DFT results

[DFT (PBEsol)] Sn2Ge3SiN8 in Cm: mean electron mass = 0.18 m_e
[PW91] PbBrI, sheet: mean electron mass = 0.30 m_e
[r2SCAN meta-GGA] Ag2PbO2 in C2/c, -1.5% biaxial strain in the (001) plane: mean electron mass = 0.50 m_e
[DFT (PBE)] orthorhombic ordered K0.5Li0.5TaO3 in Pmm2, no. 25, uniaxial strain ε = +0.8% along [010]: mean electron mass = 0.49 m_e
[PW91] monoclinic SnPb4Se3Te2 in Cm, no. 8 (remark: doubtful): mean electron mass = 0.12 m_e
[DFT-LDA] GaAl2N3 in Cm, -1.5% biaxial strain in the (010) plane: mean electron mass = 0.29 m_e
[DFT (PBEsol)] 19H-SiC: mean electron mass = 0.41 m_e; vs lab value: SiC (α, wurtzite, P63mc): electron mass 0.6 m_e
[DFT (PBEsol)] rhombohedral ordered Sc0.5In0.5N in R-3m, no. 166: mean electron mass = 0.69 m_e
[DFT (PBEsol)] hexagonal Al4N3P in P-6m2, no. 187 (remark: doubtful: the gap is so narrow that the bands may be inverted): mean electron mass = 0.07 m_e
[DFT (PBEsol)] GaAl2As3 in Imm2, +1% biaxial strain in the (001) plane (remark: doubtful): mean electron mass = 0.08 m_e
[r2SCAN+D3(BJ)] monoclinic ordered W0.5Mo0.5S0.75Te1.25 in Pm, no. 6: mean electron mass = 0.66 m_e
[DFT (PBEsol)] brannerite-type V2CdO6 in C2/m, no. 12, (010)-plane biaxial strain: +3%, cell clamped out of plane: mean electron mass = 1.81 m_e